Simulation summary

1. GaMnY (No. 62): r2SCAN formation energy of the most stable exchange antisite pair 0.93 eV